| compound | space group | method | remark | bulk modulus [GPa] |
|---|---|---|---|---|
| TaRhZn2 | No. 35 | r2SCAN meta-GGA | - | 156 |
| InGaSSe | Pmn21 | PET-MAD-S 1.6+D3(BJ) (machine-learned potential) | - | 34 |
| MgCd3Zn2Te6 | Cm | MACE-MPA-0 (machine-learned potential) | - | 37 |
| La3Au2As4 | No. 12 | DFT (PBEsol) | - | 78 |
| Sr2GaSiN | No. 11 | r2SCAN meta-GGA | - | 55 |
| In4PAsSb2 | No. 38 | r2SCAN meta-GGA | - | 51 |
| Ti3Rh6FeCo2 | No. 12 | r2SCAN meta-GGA | not the ground state; doubtful: it relaxed to a cell whose proportions differ from the given one's by over 8% | 215 |
| K2Li2SnTe4 | No. 42 | DFT (PBEsol) | - | 18 |